Simulation summary

Task: estimate the r2SCAN+rVV10 result for PN5S3F2 [R3m, rhombohedral].
Answer: shear modulus 8 GPa and Young's modulus 20 GPa

Task: estimate the DFT-r2SCAN result for the (113) face of Fe6AlGe [P4/mmm, tetragonal].
Answer: surface energy 2.09 J/m2